First-principles data

MACE-MPA-0 (machine-learned potential) predicts that SrTaNO2 in Pmc21 has a bulk modulus of 143 GPa.
SevenNet-l3i5 (machine-learned potential) predicts that InSnBi(11-20) in P3m1 (3.4 Å slab) has a surface energy of 0.28 J m-2.
rVV10 gives Ti2ZnSn in I4/mmm a DOS near EF (about ±0.2 eV) of 0.788 states/eV per atom and a mean Fermi speed of 3.115 10⁵ m/s.
DFT (PBEsol) gives the (001) surface of LaPtAl in Pnma (3.9 Å film) an average nearest-neighbour interatomic distance of 2.578 Å, a slab thickness d between the centres of the outermost atoms of 3.006 Å and a separation of the closest pair of atoms of 2.514 Å.